Calculated properties

compound; space group; case; theory; remark; result
the reaction Ti(CH3CH(CH3)O)N* + H* → TiN* + CH3CH(CH3)OH* on N/Ti-terminated TiN(100); -; -; optB88-vdW//rev-vdW-DF2; "the same calculation in rev-vdW-DF2 missed its lab check; the saddle is only one stage's, and another may be higher; DFT didn't follow the whole path"; activation barrier from the separately adsorbed reactants 1.95 eV
clean W(110); -; "reaction [C2H3N3]* + Mo(CO)6 → [C2H3N3]Mo(CO)5* + CO at a full inhibitor layer of 1,2,4-triazole (bound by triazole → C2H3N3*; 2.7 per nm²), 1.48 nm² cell, gas at 10 Pa"; transition-state theory on rev-vdW-DF2//r²SCAN+rVV10; "not checked against measurements; with estimated vibrations"; "Arrhenius activation energy of desorption of the gaseous product (250 °C) 1.70 eV; log10 of the rate constant of desorption of the gaseous product in s⁻¹ (250 °C) 1.6; log10 of the reaction probability per collision (250 °C) -2.6"
Hf₀.₅Zr₀.₅O₂:Sc (Pca2₁, 6.25% cation-site substitution, 1.56% of O sites vacant for charge balance); -; (001) film at +3% biaxial strain, one quasi-random Hf15Zr15Sc2O63 cell, single domain, axis 1 the long one and 3 along the polarization as counted from fluorite; r²SCAN; not checked against measurements; "elastic constant C11 98 GPa; elastic constant C22 326 GPa; elastic constant C33 328 GPa; elastic constant C23 90 GPa; elastic constant C13 20 GPa; elastic constant C12 3 GPa"
ion-pair production in the gas phase (e + PtCl₂(CO)₂ → PtCl(CO)₂⁺ + Cl⁻ + e); -; -; ωB97M-V//ωB97X-D3(BJ); not checked against measurements; thermochemical threshold energy at 0 K 8.16 eV
clean Ru(0001); -; "reaction Ru(acac)2(CO)2 → Ru(acac)(CO)2* + acac* (Ru(acac)2(CO)2 = bis(acetylacetonato)dicarbonylruthenium) at a full inhibitor layer of (dimethylamino)trimethylsilane (bound by SiMe3(NMe2) → SiC5H14N* + ½ H2; 1.9 per nm²), 1.57 nm² cell, gas at 10 Pa"; transition-state theory on rev-vdW-DF2//r²SCAN+rVV10; "not checked against measurements; from a constrained structure, not a true saddle; the inhibitors move aside, over an unknown barrier; with estimated vibrations"; log10 of the rate constant of the reaction from the adsorbed state in s⁻¹ (250 °C) 2.2
gaseous InH2Et; -; -; PBE0-D3(BJ); -; "In-H distance (centre to ligand) 1.733 Å; In-C distance (centre to ligand) 2.166 Å; intrinsic atomic orbital charge on the central In 0.68 e; Bader charge on the central In 1.13 e"
a-InGaZnO₄ model prepared by cooling at 3 K/ps; -; O atom (bonded to 1 Ga and 3 Zn at 1.89 to 2.06 Å), defect-free, quenched sample 1; r²SCAN; "such values missed their lab check; a learned potential made the glass; the sign means little, as η is near 1"; "quadrupole coupling C_Q of ¹⁷O 2.23 MHz; field-gradient asymmetry η 0.98"
amorphous indium gallium oxide with an atomic In:Ga ratio of 2:1; -; "Ga atom (bonded to 4 O; 3.95 Å from the defect) at an O vacancy (charge 0; the missing O was bonded to 3 In and 1 Ga; nearest metals In at 1.7 Å, In at 2.0 Å, Ga at 2.2 Å, In at 2.7 Å and Ga at 3.3 Å)"; r²SCAN; "such values missed their lab check; a learned potential made the glass; includes a lasting rearrangement of the glass"; "quadrupole coupling C_Q of ⁷¹Ga -14.1 MHz; field-gradient asymmetry η 0.80"
monoclinic HfO₂; P2₁/c; S_O defect, on the O site with 3 Hf neighbours at a mean 2.08 Å, net spin 1 μB at charge +3 and 0 μB at charge +2; HISS + one-dimensional multiphonon theory with HSE06 coupling; "it has rearranged away from the named sites; one charge is never the lowest (negative U); the host also self-traps holes; the repulsion is overstated; such values missed their lab check badly, and real capture can be far faster"; direct multiphonon capture cross-section at 300 K (hole capture at charge +2) 1.8e-22 cm²
gas-phase ion-pair formation e⁻ + ZrCpH3 → ZrCpH2⁺ + H⁻ + e⁻; -; -; ωB97M-V//ωB97X-D3(BJ); not checked against measurements; thermochemical threshold energy at 0 K 8.63 eV
gas-phase dissociative ionization e⁻ + n-C6H14 → CH3CH2CHCH2CH2CH3⁺ + H + 2 e⁻; -; parent molecule: hexane; B2GP-PLYP-D3(BJ)//ωB97X-D3(BJ); this method's mean absolute error is over its lab check's limit; thermochemical threshold energy at 0 K 11.03 eV
wurtzite GaN alloyed with In at 8.33% of the cation sites; -; (0001) film at -3% biaxial strain, one quasi-random Ga44In4N48 cell; GGA-PBEsol; not checked against measurements; "static permittivity perpendicular to c (at fixed strain) 9.69; static permittivity along c (at fixed strain) 11.15"